Formula & Symmetry & Case & Theory & Remark & ΔE$_{B}$(Te 3d) relative to Te_Si (q = +2) [eV] \\
\hline
diamond cubic elemental silicon & Fd$\bar{3}$m & substitutional germanium dopant adjacent to a substitutional tellurium dopant, charge +2, atom: Te with 3 Si at 2.61 to 2.62 Å and 1 Ge at 2.69 Å, part of the defect & HSE06 ΔSCF on r2SCAN geometries & such values missed their lab check, which had only other elements; one k-point can split like atoms by about 0.3 eV & -0.09 \\